DFT results

When Cu2CaGeTe4 (I-42m) (-2.4% biaxial strain in the (100) plane) is calculated with GAM, the energy relative to the unstrained cell is 4.475 meV/atom and the mean in-plane stress, positive in tension is -0.847 GPa. We ran PBEsol on SnCa2Se2S (Imm2, #44) (+0.75% biaxial strain in the (001) plane) and found that its energy relative to the unstrained cell is 0.931 meV/atom and its mean in-plane stress, positive in tension is 0.785 GPa. We ran EAM (force field) on L10 FeNi (P4/mmm, #123) (+1.5% biaxial strain in the (110) plane, other dimensions held) and found that its energy relative to the unstrained cell is 10.12 meV/atom and its mean in-plane stress, positive in tension is 9.597 GPa. We ran PET-MAD-S 1.6 (machine-learned potential) on Cd5Mg2STe6 (R3m, #160) (+2.4% biaxial strain in the (0001) plane) and found that its energy relative to the unstrained cell is 7.909 meV/atom and its mean in-plane stress, positive in tension is 1.512 GPa. When rutile-type ZrO2 (+3% biaxial strain in the (001) plane, other dimensions held) is calculated with MS-PBEl, the energy relative to the unstrained cell is 26.63 meV/atom and the mean in-plane stress, positive in tension is 10.47 GPa. We ran Stillinger-Weber (force field) on cubic ZnS (+4.5% shear strain between [110] and [001]) and found that its energy relative to the unstrained cell is 3.191 meV/atom and its shear stress is 1.233 GPa. When Ba2Te2SeS (P1) (-2.4% biaxial strain in the (001) plane) is calculated with HSE06 (remark: doubtful), the energy relative to the unstrained cell is 7.795 meV/atom. When Cu2AgI4 (P-42m, #111) (-1.2% biaxial strain in the (001) plane) is calculated with PBEsol, the energy relative to the unstrained cell is 0.868 meV/atom and the mean in-plane stress, positive in tension is -0.354 GPa. We ran Stillinger-Weber (force field) on ordered Cd0.4Zn0.6S0.4Te0.6 (R3m, #160) (+1.6% biaxial strain in the (0001) plane) and found that its energy relative to the unstrained cell is 4.756 meV/atom and its mean in-plane stress, positive in tension is 1.703 GPa. We ran MACE-MPA-0 (machine-learned potential) on LaNa2O6I (R-3, #148) (+1% biaxial strain in the (11-20) plane) and found that its energy relative to the unstrained cell is 1.292 meV/atom and its mean in-plane stress, positive in tension is 1.434 GPa. When PtNb2Ta2 (Cm, #8) (+1.2% uniaxial strain along [010]) is calculated with SevenNet-l3i5 (machine-learned potential), the energy relative to the unstrained cell is 0.719 meV/atom and the uniaxial stress, positive in tension is 1.057 GPa. When Os2SrO6 (P-31m, #162) (+0.5% biaxial strain in the (0001) plane) is calculated with SevenNet-l3i5 (machine-learned potential), the energy relative to the unstrained cell is 0.529 meV/atom and the mean in-plane stress, positive in tension is 1.195 GPa.